Relaxed structures from a DFT study of CF4 adsorbed on bare hexagonal La2O3(0001)

They can include metastable forms and reference structures, such as a clean host or a free molecule. Learned potentials proposed many of the starting structures, and made any amorphous part.

A slab (CF4La36O54), relaxed in r2SCAN+rVV10 with the first 45 atoms held:
95
Lattice="11.7859 0 0 -5.893 10.2069 0 0 0 27" pbc="T T F"
O 1.963 1.134 5
O 5.891 1.134 5
O 9.82 1.134 5
O -0.001 4.536 5
O 3.927 4.536 5
O 7.856 4.536 5
O -1.966 7.938 5
O 1.963 7.938 5
O 5.891 7.938 5
La -0.001 2.267 5.603
La 3.928 2.267 5.603
La 7.856 2.267 5.603
La -1.965 5.67 5.603
La 1.963 5.67 5.603
La 5.892 5.67 5.603
La -3.93 9.072 5.603
La -0.001 9.072 5.603
La 3.928 9.072 5.603
O 3.926 0 7.106
O 7.855 0 7.106
O 11.784 0 7.106
O 1.962 3.402 7.106
O 5.891 3.402 7.106
O 9.819 3.402 7.106
O -0.002 6.805 7.106
O 3.926 6.805 7.106
O 7.855 6.805 7.106
La 1.96 1.131 8.585
La 5.888 1.131 8.585
La 9.817 1.131 8.585
La -0.005 4.533 8.585
La 3.924 4.533 8.585
La 7.853 4.533 8.585
La -1.969 7.936 8.585
La 1.96 7.936 8.585
La 5.888 7.936 8.585
O -0.004 2.265 9.241
O 3.924 2.265 9.241
O 7.853 2.265 9.241
O -1.968 5.668 9.241
O 1.96 5.668 9.241
O 5.889 5.668 9.241
O -3.933 9.07 9.241
O -0.004 9.07 9.241
O 3.924 9.07 9.241
O 1.959 1.128 11.031
O 5.892 1.135 11.02
O 9.813 1.134 11.024
O -0.002 4.535 11.028
O 3.921 4.536 11.027
O 7.852 4.529 11.02
O -1.973 7.939 11.033
O 1.96 7.934 11.029
O 5.891 7.939 11.03
La -0.007 2.264 11.682
La 3.927 2.265 11.682
La 7.852 2.267 11.682
La -1.973 5.665 11.681
La 1.96 5.668 11.682
La 5.891 5.667 11.682
La -3.934 9.071 11.689
La -0.004 9.076 11.681
La 3.925 9.074 11.683
O 3.954 0.018 13.152
O 11.759 0.011 13.154
O 1.962 3.392 13.169
O 5.88 3.405 13.165
O 9.818 3.406 13.161
O -0.012 6.807 13.169
O 3.932 6.806 13.169
O 7.851 6.768 13.152
O 1.957 10.202 13.161
La -1.955 7.929 14.65
La 1.958 1.146 14.662
La 5.883 1.132 14.667
La 9.815 1.134 14.66
La -0.007 4.535 14.665
La 3.925 4.534 14.668
La 7.851 4.54 14.666
La 1.959 7.94 14.665
La 5.876 7.932 14.663
O -3.925 9.067 15.193
O -0.009 2.269 15.269
O 3.92 2.267 15.281
O 7.85 2.268 15.261
O -1.968 5.67 15.276
O 1.959 5.67 15.263
O 5.886 5.672 15.281
O -0.005 9.071 15.276
O 3.92 9.074 15.27
F 1.387 0.424 17.67
F 6.226 8.731 17.673
F -3.449 8.803 18.168
C -4.598 9.441 18.256
F -4.911 9.616 19.529

A slab (CF4La36O54), relaxed in r2SCAN+rVV10 with the first 45 atoms held:
95
Lattice="11.7859 0 0 -5.893 10.2069 0 0 0 27" pbc="T T F"
O 1.963 1.134 5
O 5.891 1.134 5
O 9.82 1.134 5
O -0.001 4.536 5
O 3.927 4.536 5
O 7.856 4.536 5
O -1.966 7.938 5
O 1.963 7.938 5
O 5.891 7.938 5
La -0.001 2.267 5.603
La 3.928 2.267 5.603
La 7.856 2.267 5.603
La -1.965 5.67 5.603
La 1.963 5.67 5.603
La 5.892 5.67 5.603
La -3.93 9.072 5.603
La -0.001 9.072 5.603
La 3.928 9.072 5.603
O 3.926 0 7.106
O 7.855 0 7.106
O 11.784 0 7.106
O 1.962 3.402 7.106
O 5.891 3.402 7.106
O 9.819 3.402 7.106
O -0.002 6.805 7.106
O 3.926 6.805 7.106
O 7.855 6.805 7.106
La 1.96 1.131 8.585
La 5.888 1.131 8.585
La 9.817 1.131 8.585
La -0.005 4.533 8.585
La 3.924 4.533 8.585
La 7.853 4.533 8.585
La -1.969 7.936 8.585
La 1.96 7.936 8.585
La 5.888 7.936 8.585
O -0.004 2.265 9.241
O 3.924 2.265 9.241
O 7.853 2.265 9.241
O -1.968 5.668 9.241
O 1.96 5.668 9.241
O 5.889 5.668 9.241
O -3.933 9.07 9.241
O -0.004 9.07 9.241
O 3.924 9.07 9.241
O 1.959 1.127 11.031
O 5.891 1.133 11.024
O 9.813 1.135 11.022
O -0.002 4.535 11.027
O 3.921 4.534 11.027
O 7.852 4.529 11.02
O -1.972 7.939 11.029
O 1.959 7.933 11.028
O 5.891 7.938 11.031
La -0.008 2.264 11.682
La 3.926 2.264 11.682
La 7.852 2.266 11.682
La -1.972 5.666 11.682
La 1.959 5.667 11.681
La 5.892 5.665 11.681
La -3.933 9.07 11.687
La -0.005 9.072 11.682
La 3.923 9.075 11.681
O 3.944 0.006 13.156
O 11.754 0.012 13.153
O -1.966 3.407 13.163
O 1.96 3.392 13.167
O 5.884 3.403 13.16
O -0.014 6.804 13.168
O 3.929 6.806 13.168
O 7.853 6.771 13.152
O 1.962 10.199 13.161
La 1.956 1.143 14.659
La 5.887 1.13 14.663
La 9.818 1.13 14.665
La -0.009 4.536 14.665
La 3.924 4.531 14.665
La 7.853 4.538 14.667
La -1.96 7.934 14.661
La 1.961 7.937 14.665
La 5.875 7.928 14.652
O -3.942 9.064 15.208
O -0.007 2.268 15.271
O 3.925 2.264 15.271
O 7.852 2.266 15.261
O -1.969 5.672 15.28
O 1.959 5.667 15.263
O 5.886 5.667 15.274
O -0.002 9.069 15.271
O 3.923 9.069 15.277
F 2.035 0.691 17.618
F -2.254 9.435 17.68
F -4.265 8.866 18.257
C -3.374 9.837 18.265
F -3.111 10.187 19.513

A slab (CF4La36O54), relaxed in r2SCAN+rVV10 with the first 45 atoms held:
95
Lattice="11.7859 0 0 -5.893 10.2069 0 0 0 27" pbc="T T F"
O 1.963 1.134 5
O 5.891 1.134 5
O 9.82 1.134 5
O -0.001 4.536 5
O 3.927 4.536 5
O 7.856 4.536 5
O -1.966 7.938 5
O 1.963 7.938 5
O 5.891 7.938 5
La -0.001 2.267 5.603
La 3.928 2.267 5.603
La 7.856 2.267 5.603
La -1.965 5.67 5.603
La 1.963 5.67 5.603
La 5.892 5.67 5.603
La -3.93 9.072 5.603
La -0.001 9.072 5.603
La 3.928 9.072 5.603
O 3.926 0 7.106
O 7.855 0 7.106
O 11.784 0 7.106
O 1.962 3.402 7.106
O 5.891 3.402 7.106
O 9.819 3.402 7.106
O -0.002 6.805 7.106
O 3.926 6.805 7.106
O 7.855 6.805 7.106
La 1.96 1.131 8.585
La 5.888 1.131 8.585
La 9.817 1.131 8.585
La -0.005 4.533 8.585
La 3.924 4.533 8.585
La 7.853 4.533 8.585
La -1.969 7.936 8.585
La 1.96 7.936 8.585
La 5.888 7.936 8.585
O -0.004 2.265 9.241
O 3.924 2.265 9.241
O 7.853 2.265 9.241
O -1.968 5.668 9.241
O 1.96 5.668 9.241
O 5.889 5.668 9.241
O -3.933 9.07 9.241
O -0.004 9.07 9.241
O 3.924 9.07 9.241
O 1.954 1.134 11.029
O 5.888 1.121 11.017
O 9.822 1.134 11.029
O -0.005 4.527 11.029
O 3.931 4.537 11.035
O 7.846 4.537 11.035
O -1.96 7.941 11.017
O 1.951 7.941 11.018
O 5.888 7.928 11.035
La -0.005 2.265 11.682
La 3.93 2.261 11.681
La 7.846 2.261 11.681
La -1.969 5.674 11.681
La 1.959 5.675 11.681
La 5.888 5.668 11.694
La -3.927 9.066 11.681
La -0.005 9.07 11.682
La 3.918 9.066 11.681
O 5.888 3.338 13.146
O -3.88 6.832 13.146
O 3.871 6.832 13.145
O 3.912 0.003 13.164
O 7.864 0.004 13.164
O 1.975 3.408 13.175
O 9.801 3.408 13.175
O -0.005 6.788 13.164
O 5.889 10.186 13.175
La 1.964 1.128 14.669
La 5.888 1.136 14.668
La 9.812 1.129 14.669
La -0.005 4.538 14.668
La 3.902 4.52 14.651
La 7.874 4.52 14.652
La -1.974 7.932 14.667
La 1.965 7.932 14.667
La 5.889 7.961 14.651
O 5.887 5.667 15.125
O -0.005 2.265 15.256
O 3.922 2.266 15.286
O 7.854 2.266 15.286
O -1.969 5.665 15.286
O 1.96 5.665 15.286
O -3.935 9.07 15.286
O -0.005 9.069 15.253
O 3.926 9.07 15.286
F 7.073 5.008 17.732
F 4.903 5.008 17.82
F 5.989 6.888 17.8
C 6.005 5.63 18.215
F 6.06 5.612 19.536
